DFT results

Compound; System; Method; Remark; Mean bulk-based ionization potential (IP) of the top and bottom surfaces [eV]
freestanding (001)-oriented antipolar Pbca Hf0.5Zr0.5O2 thin film with a thickness of 6 cation layers; Miller indices referred to a 10.0 × 5.2 × 5.1 Å cell, alternating Hf and Zr planes, 2 HF adsorbed per 53 Å² cell on each surface; r2SCAN+rVV10; "the same calculation in HSE06 missed its lab check; sensitive to the arrangement of H; the k-mesh can miss a band edge"; 7.31